DFT results

Q: What does DFT-r2SCAN give for orthorhombic BiGaS₂Te (space group No. 44)?
A: The electron effective mass is 0.79 m0.

Task: estimate the DFT-PBEsol result for Zr3Ge3N8 (space group C2) (-1% biaxial strain in the (100) plane).
Answer: electron effective mass 0.62 m0

Task: estimate the DFT-r2SCAN result for spinel Sn3N4 (space group Fd-3m) (at 3 GPa).
Answer: electron effective mass 0.13 m0

Q: What does DFT-PBEsol give for rutile HfO2 (space group P42/mnm)?
A: The electron effective mass is 0.72 m0.

Q: What does DFT-PBEsol give for tetragonal ordered Mg₀.₂Cd₀.₈S (space group No. 119)?
A: The electron effective mass is 0.15 m0.

Task: estimate the DFT-PBE result for tetragonal ordered Cs₃Cd₀.₅Zn₀.₅Br₅ (space group No. 121).
Answer: electron effective mass 0.50 m0

Task: estimate the DFT-PBE result for triclinic Li₃Te₄VO₁₂ (space group No. 1) (remark: doubtful).
Answer: electron effective mass 5.49 m0

Task: estimate the GLLB-SC result for rhombohedral Sb₂SSeTe (space group No. 160) ((0001) plane strained biaxially by +0.75%).
Answer: electron effective mass 0.27 m0

Task: estimate the DFT-PBEsol result for monoclinic ZrHfSiO₆ (space group No. 3) (pressure: 1 GPa).
Answer: electron effective mass 0.60 m0

Task: estimate the DFT-r2SCAN result for barium monoferrite (BaFe2S4) (space group I4/m) (remark: doubtful).
Answer: electron effective mass 3.17 m0

Task: estimate the LAK result for tetragonal Ba₂ZrSnO₆ (space group No. 123) ((110) plane strained biaxially by +2.4%).
Answer: electron effective mass 0.39 m0

When unstrained SiC (zincblende, F-43m) is measured, the electron mass is 0.31 m_e.
Q: What does DFT-PBEsol give for zinc blende carborundum (ε_biax = +1.5% in the (001) plane, all other strains zero)?
A: The electron effective mass is 0.29 m0.

Task: estimate the TPSS result for trigonal ordered Mg₀.₂₅Cd₀.₂₅Zn₀.₅O (space group No. 156) (+2.25% strain applied along the [11-20] axis).
Answer: electron effective mass 0.16 m0

Q: What does DFT-PBEsol give for In2GaAlN4 (space group P3m1) (+0.8% biaxial strain in the (0001) plane)?
A: The electron effective mass is 0.09 m0.

Task: estimate the DFT-PBEsol result for tetragonal In₂GaBAs₄ (space group No. 82) ((100) plane strained biaxially by -2%).
Answer: electron effective mass 0.04 m0

Task: estimate the DFT-PBEsol result for tetragonal Hf₃GeO₈ (space group No. 115) (pressure: 12 GPa).
Answer: electron effective mass 0.34 m0

Q: What does LAK give for Li4PbSe2I2 (space group P4/mmm)?
A: The electron effective mass is 0.28 m0.

Q: What does DFT-PBE give for Lu2TaPO8 (space group Cm)?
A: The electron effective mass is 1.31 m0.

Task: estimate the vdW-DF-cx result for orthorhombic Pb₂TiSnO₆ (space group No. 25) ((010) plane strained biaxially by +0.5%).
Answer: electron effective mass 0.59 m0

Task: estimate the vdW-DF-C09 result for orthorhombic BAl₅As₆ (space group No. 25).
Answer: electron effective mass 0.32 m0

Task: estimate the DFT-r2SCAN result for trigonal Mg₃Si₂GeN₆ (space group No. 157).
Answer: electron effective mass 0.28 m0

Task: estimate the r2SCAN+D3(BJ) result for rhombohedral ordered ScIn₀.₅Ga₀.₅O₃ (space group No. 146).
Answer: electron effective mass 0.44 m0

Task: estimate the DFT-PBE result for orthorhombic ordered Mg₀.₅Zn₀.₅SnO₃ (space group No. 26).
Answer: electron effective mass 0.21 m0

Task: estimate the DFT-PBE result for orthorhombic BaPbHf₂O₆ (space group No. 25).
Answer: electron effective mass 0.85 m0

Task: estimate the r2SCAN+rVV10 result for Sc2TaVO8 (space group I-4).
Answer: electron effective mass 3.43 m0

Q: What does DFT (LDA) give for rhombohedral ordered In₁.₅Al₀.₅O₃ (space group No. 146) ((0001) plane strained biaxially by -0.8%)?
A: The electron effective mass is 0.19 m0.

Q: What does DFT-PBE give for tetragonal ordered Hf₀.₂₅Zr₀.₇₅O₂ (space group No. 115)?
A: The electron effective mass is 0.90 m0.

Q: What does DFT-PBEsol give for orthorhombic ordered Hf₀.₂₅Ti₀.₇₅O₂ (space group No. 47) (remark: doubtful)?
A: The electron effective mass is 0.91 m0.

Task: estimate the optB88-vdW result for trigonal Al₅InN₆ (space group No. 157).
Answer: electron effective mass 0.30 m0

Q: What does DFT-r2SCAN give for monoclinic YScTaNbO₈ (space group No. 3) (-3.6% strain applied along the [001] axis)?
A: The electron effective mass is 2.25 m0.

Q: What does DFT-r2SCAN give for rhombohedral Li₈HfO₆ (space group No. 148)?
A: The electron effective mass is 1.54 m0.

Task: estimate the WC result for rhombohedral ordered HTa₀.₅Nb₀.₅O₃ (space group No. 148).
Answer: electron effective mass 0.53 m0